* Al₂PTi₆ (P6̄2m, #189): DFT (PBEsol) density of states within about 0.2 eV of the Fermi level 0.838 states/eV per atom
* NiRh₃ (P6₃/mmc, #194), pressurized to 8 GPa: DFT (PBEsol) density of states within about 0.2 eV of the Fermi level 1.464 states/eV per atom, spin polarisation near the Fermi level -10.45 %, largest spin moment on one atom 0.837 μB
* PtRhV₄ (F4̄3m, #216), +3.6% biaxial strain in (001), no Poisson relaxation: MS-B86bl density of states within about 0.2 eV of the Fermi level 0.871 states/eV per atom
* PdTa (P4/nmm, #129): r2SCAN+rVV10 density of states within about 0.2 eV of the Fermi level 0.504 states/eV per atom, mean Fermi velocity 5.077 10⁵ m/s
* Ba₂N₅Zr₂ (P4/mmm, #123): TASK density of states within about 0.2 eV of the Fermi level 0.583 states/eV per atom
* C₂HfV₂ (Immm, #71): DFT (r2SCAN) density of states within about 0.2 eV of the Fermi level 0.334 states/eV per atom
* Bi₄La₅Sb (I4/m, #87), [001] axis strained uniaxially by +2%: BEEF-vdW density of states within about 0.2 eV of the Fermi level 0.111 states/eV per atom
* Ta2CrOs (P4/mmm): hybrid DFT (HSE06) density of states within about 0.2 eV of the Fermi level 0.187 states/eV per atom, mean Fermi velocity 5.155 10⁵ m/s, shear modulus (Hill average) 137.7 GPa, Young's modulus (Hill average) 355.2 GPa, elastic constant C11 537.9 GPa, elastic constant C12 149.3 GPa
* AuCuHfIn (F4̄3m, #216), lattice parameters set to HfPdCuIn values: vdW-DF3-opt2 density of states within about 0.2 eV of the Fermi level 0.327 states/eV per atom
* 3R-NbS₂ (R3m, #160), pressurized to 2 GPa: DFT-LDA density of states within about 0.2 eV of the Fermi level 0.856 states/eV per atom, mean Fermi velocity 2.664 10⁵ m/s
* α-CTa₂, -1.5% isotropic strain within the (101̄0) plane: DFT (r2SCAN) density of states within about 0.2 eV of the Fermi level 0.232 states/eV per atom, energy relative to the unstrained cell 11.04 meV/atom, mean in-plane stress, positive in tension -8.564 GPa
* Si₄Ta₃Zr₃ (Amm2, #38): MS1 density of states within about 0.2 eV of the Fermi level 0.319 states/eV per atom
* Au₂MnPd₆ (C2/m, #12): DFT-LDA density of states within about 0.2 eV of the Fermi level 0.910 states/eV per atom, spin polarisation near the Fermi level 5.26 %, largest spin moment on one atom 3.814 μB
* CrIr₆Ta (P4/mmm, #123): WC density of states within about 0.2 eV of the Fermi level 0.676 states/eV per atom, spin polarisation near the Fermi level 38.43 %, largest spin moment on one atom 1.649 μB
* FeNi₂ (P2/m, #10): DFT (r2SCAN) density of states within about 0.2 eV of the Fermi level 0.751 states/eV per atom, spin polarisation near the Fermi level -64.64 %, largest spin moment on one atom 2.936 μB
* Ni₂Si₂U (P4/nmm, #129): DFT (r2SCAN) (remark: not the ground state) density of states within about 0.2 eV of the Fermi level 0.849 states/eV per atom, spin polarisation near the Fermi level 36.52 %, largest spin moment on one atom 1.981 μB